Computed values

KScCl2F2 (P4/mmm)
functional: HSE
calculated E_g (direct): 6.14 eV